the gas-phase dissociative ionization e⁻ + CF3CF=CH2 → CF3CFCH⁺ (rearranged) + H + 2 e⁻ (parent molecule: 2,3,3,3-tetrafluoropropene) was studied in PBE0-D3(BJ)//ωB97X-D3(BJ), where its minimum energy thermochemically required for the reaction at 0 K equals 12.48 eV.

the gas-phase ion-pair formation e⁻ + TiCl2(NEtMe) → TiCl(NEtMe)⁺ + Cl⁻ + e⁻ was studied in ωB97M-V//ωB97X-D3(BJ) (remark: not checked against measurements), where its minimum energy thermochemically required for the reaction at 0 K equals 7.59 eV.

the dissociative (e,2e) ionization of gas-phase CuCl(C2H4) to C2H4⁺ and neutral CuCl was studied in ωB97M-V//ωB97X-D3(BJ) (remark: not checked against measurements; unsure, as CCSD(T) disagrees), where its minimum energy thermochemically required for the reaction at 0 K equals 11.80 eV.

the gas-phase dissociative ionization e⁻ + Rh(EtCp)(C2H4)2 → Rh(EtCp)(C2H4)⁺ + C2H4 + 2 e⁻ was studied in B2GP-PLYP-D3(BJ)//ωB97X-D3(BJ) (remark: not checked against measurements), where its minimum energy thermochemically required for the reaction at 0 K equals 8.36 eV.

the MnBr(CO)⁺ + CO + 2e⁻ channel in electron ionization of gas-phase MnBr(CO)2 was studied in PBE0-D3(BJ)//ωB97X-D3(BJ) (remark: not checked against measurements), where its minimum energy thermochemically required for the reaction at 0 K equals 7.98 eV.

Within PBE0-D3(BJ)//ωB97X-D3(BJ), the gas-phase dissociative ionization e⁻ + InCl(NEtMe) → In(NEtMe)⁺ + Cl + 2 e⁻ (remark: not checked against measurements) is found to have a minimum energy thermochemically required for the reaction at 0 K of 9.22 eV.

the gas-phase dissociative ionization e⁻ + Si(vinyl)Cl → SiCl + C2H3⁺ + 2 e⁻ was studied in PBE0-D3(BJ)//ωB97X-D3(BJ) (remark: not checked against measurements), where its minimum energy thermochemically required for the reaction at 0 K equals 12.20 eV.

the gas-phase dissociative electron attachment e⁻ + Nb(NtBu) → Nb + NtBu⁻ was studied in r²SCAN-D4//ωB97X-D3(BJ) (remark: not checked against measurements), where its minimum energy thermochemically required for the reaction at 0 K equals 4.80 eV.

dissociative electron capture by InF(NH2)2 in the gas phase giving InF(NH2) + NH2⁻ was studied in ωB97M-V//ωB97X-D3(BJ) (remark: not checked against measurements), where its minimum energy thermochemically required for the reaction at 0 K equals 2.33 eV.

Within ωB97M-V//ωB97X-D3(BJ), the gas-phase dissociative electron attachment e⁻ + SiEt(OMe) → SiEt + OCH3⁻ (remark: not checked against measurements) is found to have a minimum energy thermochemically required for the reaction at 0 K of 3.25 eV.

Within PBE0-D3(BJ)//ωB97X-D3(BJ), the gas-phase ion-pair formation e⁻ + ScI2 → ScI⁺ + I⁻ + e⁻ (remark: not checked against measurements) is found to have a minimum energy thermochemically required for the reaction at 0 K of 7.09 eV.

the gas-phase dissociative ionization e⁻ + FeCpCl(CO)2 → FeCpCl(CO) + CO⁺ + 2 e⁻ was studied in r²SCAN-D4//ωB97X-D3(BJ) (remark: not checked against measurements; a ground state's spin is unsure), where its minimum energy thermochemically required for the reaction at 0 K equals 15.30 eV.

Within ωB97M-V//ωB97X-D3(BJ), the gas-phase dissociative ionization e⁻ + ZrCpMe → ZrCp + CH3⁺ + 2 e⁻ (remark: not checked against measurements; a ground state's spin is unsure) is found to have a minimum energy thermochemically required for the reaction at 0 K of 12.84 eV.

the gas-phase ion-pair formation e⁻ + Zr(OMe)4(OH2) → Zr(OMe)4⁻ + H2O⁺ + e⁻ was studied in PBE0-D3(BJ)//ωB97X-D3(BJ) (remark: not checked against measurements), where its minimum energy thermochemically required for the reaction at 0 K equals 13.24 eV.

the gas-phase dissociative ionization e⁻ + GaMe2(iBu) → GaMe2⁺ + iBu + 2 e⁻ was studied in r²SCAN-D4//ωB97X-D3(BJ) (remark: not checked against measurements), where its minimum energy thermochemically required for the reaction at 0 K equals 8.84 eV.

Within r²SCAN-D4//ωB97X-D3(BJ), the gas-phase dissociative ionization e⁻ + WOCl4(C2H4) → WOCl3(C2H4)⁺ + Cl + 2 e⁻ (remark: not checked against measurements) is found to have a minimum energy thermochemically required for the reaction at 0 K of 10.62 eV.

the process ZnS(g) + e⁻ → Zn⁺(g) + S(g) + 2e⁻ was studied in r²SCAN-D4//ωB97X-D3(BJ) (remark: not checked against measurements), where its minimum energy thermochemically required for the reaction at 0 K equals 10.96 eV.

the gas-phase dissociative ionization e⁻ + Rh(EtCp)(C2H4)2 → Rh(EtCp)(C2H4) + C2H4⁺ + 2 e⁻ was studied in PBE0-D3(BJ)//ωB97X-D3(BJ) (remark: not checked against measurements), where its minimum energy thermochemically required for the reaction at 0 K equals 11.92 eV.

the gas-phase dissociative electron attachment e⁻ + Ge(NMe2)3 → Ge(NMe2)2⁻ + NMe2 was studied in PBE0-D3(BJ)//ωB97X-D3(BJ) (remark: not checked against measurements), where its minimum energy thermochemically required for the reaction at 0 K equals 0.94 eV.

the La(OH)2⁺ + OH + 2e⁻ channel in electron ionization of gas-phase La(OH)3 was studied in r²SCAN-D4//ωB97X-D3(BJ) (remark: not checked against measurements), where its minimum energy thermochemically required for the reaction at 0 K equals 9.96 eV.

the gas-phase dissociative electron attachment e⁻ + GaH2(NMe2) → GaH2⁻ + NMe2 was studied in CCSD(T)//ωB97X-D3(BJ) (remark: not checked against measurements), where its minimum energy thermochemically required for the reaction at 0 K equals 2.38 eV.

Within B2GP-PLYP-D3(BJ)//ωB97X-D3(BJ), the gas-phase dissociative electron attachment e⁻ + NEt → CH3CHN + H⁻ (parent molecule: ethylnitrene) (remark: not checked against measurements) is found to have a minimum energy thermochemically required for the reaction at 0 K of 0.74 eV.

the gas-phase electron-impact dissociative ionization SeO2 + e⁻ → O⁺ + SeO + 2e⁻ was studied in ωB97M-V//ωB97X-D3(BJ) (remark: not checked against measurements), where its minimum energy thermochemically required for the reaction at 0 K equals 17.76 eV.

the gas-phase dissociative electron attachment e⁻ + CHFClBr → CHFBr⁻ + Cl was studied in ωB97M-V//ωB97X-D3(BJ) (remark: not checked against measurements), where its minimum energy thermochemically required for the reaction at 0 K equals 2.09 eV.

the gas-phase dissociative ionization e⁻ + GeHEt → GeH + C2H5⁺ + 2 e⁻ was studied in ωB97M-V//ωB97X-D3(BJ) (remark: not checked against measurements), where its minimum energy thermochemically required for the reaction at 0 K equals 10.51 eV.

Within PBE0-D3(BJ)//ωB97X-D3(BJ), the gas-phase ion-pair formation e⁻ + GaMe(OH) → GaMe⁺ + OH⁻ + e⁻ (remark: not checked against measurements) is found to have a minimum energy thermochemically required for the reaction at 0 K of 9.03 eV.

Within CCSD(T)//ωB97X-D3(BJ), F-atom loss on electron ionization of gaseous AlF2Cl (products: AlFCl⁺ + F + 2 e⁻) (remark: not checked against measurements) is found to have a minimum energy thermochemically required for the reaction at 0 K of 14.87 eV.

the gas-phase ion-pair formation e⁻ + AlMe(NH3) → Al(NH3)⁺ + CH3⁻ + e⁻ was studied in r²SCAN-D4//ωB97X-D3(BJ) (remark: not checked against measurements), where its minimum energy thermochemically required for the reaction at 0 K equals 7.98 eV.

the gas-phase dissociative electron attachment e⁻ + HfCp2(OH) → HfCp2⁻ + OH was studied in B2GP-PLYP-D3(BJ)//ωB97X-D3(BJ) (remark: not checked against measurements), where its minimum energy thermochemically required for the reaction at 0 K equals 5.37 eV.

the gas-phase dissociative electron attachment e⁻ + InMe(OEt) → InMe⁻ + OEt was studied in ωB97M-V//ωB97X-D3(BJ) (remark: not checked against measurements; a structure keeps a stray imaginary mode), where its minimum energy thermochemically required for the reaction at 0 K equals 1.67 eV.

the gas-phase ion-pair formation e⁻ + CH2FO → HCOF⁺ + H⁻ + e⁻ (parent molecule: fluoromethoxy radical) was studied in PBE0-D3(BJ)//ωB97X-D3(BJ) (remark: not checked against measurements), where its minimum energy thermochemically required for the reaction at 0 K equals 12.08 eV.

the dissociation of an isolated GeBrI3 molecule into GeI3 and Br⁻ upon capture of a free electron was studied in ωB97M-V//ωB97X-D3(BJ) (remark: not checked against measurements), where its minimum energy thermochemically required for the reaction at 0 K equals -0.38 eV.